Computed values

PBE predicts that Ru5Ta3B2 [P4/mbm, tetragonal] has a net spin moment of 0.0 μB/atom.

r2SCAN predicts that Co2TiAs [Fm-3m, cubic] has a V/N of 12 Å³ per atom.

PBEsol+U+V gives NiCs2F5 [P4/mmm, tetragonal] (element: Ni) an average linear-response Hubbard U of 7.46 eV, a mean linear-response V (metal–ligand) of 1.29 eV and a PBEsol+U+V d-orbital weight at the VBM of 5 %.

r2SCAN+rVV10 predicts that LiFe(PO4)(OH) [P-1] has a calculated smallest direct band-gap energy Eg,dir of 1.96 eV.

r2SCAN+D4 gives BiBrF8 [P2/c, monoclinic] a density ρ of 4.52 g/cm³ and a decomposition energy (negative if stable) of 100 meV/atom.

PBE predicts that SrGeO3 [P2_12_12_1, orthorhombic] has an enthalpy of formation of -2.3 eV/atom.

r2SCAN predicts that K3SbS4 [I-43m, cubic] has an enthalpy of formation of -1.1 eV/atom.

r2SCAN gives Na2Bi2MnTe5 [P2/m] a density ρ of 5.88 g/cm³, a decomposition energy (negative if stable) of 94 meV/atom and an E_coh per atom of 2.67 eV/atom.

PBE gives Bi4U3Li4 [P-3m1, trigonal] an enthalpy of formation of -0.1 eV/atom.

r2SCAN+rVV10 predicts that MoNb8Se [C2/m, monoclinic] has a net spin moment of 0.0 μB/atom.

r2SCAN gives Li2EuAlO4 [I-42m] a V/N of 10 Å³ per atom.

PBE gives LuAsTe [P4/nmm] an enthalpy of formation of -1.0 eV/atom.